Calculated properties

- freestanding ZrO2 membrane with (101) faces and 6 cation layers, derived from the tetragonal P42/nmc polymorph, indexed on a 3.6 × 3.6 × 5.2 Å cell, with 2 H2O taken up on each face, doped with 2 Gd for Zr and 1 O vacancy per 45 Å² cell, dopants in the outermost cation layer: r2SCAN+rVV10 (remark: not checked against measurements) mean effective co-ordination number of gadolinium 6.8, mean gadolinium bond length ⟨d⟩ 2.323 Å, average Bader charge on the gadolinium atoms 2.13 e, minimum Gd–Gd separation 3.58 Å, closest Gd-to-O-vacancy distance 2.20 Å, mean bond-vector change far from the dopant atoms 0.01 Å
- free-standing HfO2 slab (parent phase: monoclinic P21/c, orientation: (111), cation layers: 6), Gd-doped in the top cation layer, 2 Gd on Hf sites and 1 oxygen vacancy per 49 Å², unpassivated: r2SCAN+rVV10 (remark: not checked against measurements) mean effective co-ordination number of gadolinium 5.55, mean gadolinium bond length ⟨d⟩ 2.314 Å, average Bader charge on the gadolinium atoms 2.14 e, minimum Gd–Gd separation 3.69 Å, closest Gd-to-O-vacancy distance 1.91 Å, mean bond-vector change far from the dopant atoms 0.01 Å